Computed values

With transition-state theory on r²SCAN+rVV10, we obtain for the ligand transfer F* + SiF2Cl2 → Cl* + SiF3Cl, which hands Cl to a top Si atom (originally bonded to 3 O and 1 F) on α-cristobalite SiO2(101) with 4.9 F atoms per nm² (1.63 nm² surface cell) (remark: this method missed its lab check on barriers) a log10(rate/s⁻¹) per free site, from the gas at 1 Torr and 150 °C of -19.5, a log10(rate/s⁻¹) per free site, from the gas at 1 Torr and 250 °C of -15.7, a log10(rate/s⁻¹) per free site, from the gas at 1 Torr and 350 °C of -13.0, a log10 of the rate coefficient in s⁻¹ for crossing the activation barrier from the adsorbed state, 150 °C of -11.9, a log10 of the rate coefficient in s⁻¹ for crossing the activation barrier from the adsorbed state, 250 °C of -7.4 and a log10 of the rate coefficient in s⁻¹ for crossing the activation barrier from the adsorbed state, 350 °C of -4.4.